A boron-on-carbon substitution next to a scandium-on-silicon substitution in 4H-SiC (4H polytype, charge -1, spin 1/2, on the hexagonal site of C and the quasi-cubic site of Si, about Cs symmetry, nucleus: Si with 4 C at 1.86 to 1.89 Å, 4.52 Å from the atom with the most spin, mean of 2 alike) was studied in PBEsol on HSE06 geometries (remark: the isotropic part lacks core polarization), where its ²⁹Si Fermi contact term equals -15.5 MHz and its b(²⁹Si) (A∥ = a + 2b) equals -2.35 MHz.

Ge on Si's site next to interstitial Cu in diamond cubic Si [Fd-3m] (charge 0, spin 1/2, about C2v symmetry, nucleus: Si with 4 Si at 2.35 to 2.36 Å, 4.8 Å from the atom with the most spin, mean of 2 alike) was studied in DD-PBE0 on HSE06 geometries (remark: probably depends on the cell's size; the isotropic part lacks core polarization), where its ²⁹Si Fermi contact term equals -56.2 MHz and its b(²⁹Si) (A∥ = a + 2b) equals -1.80 MHz.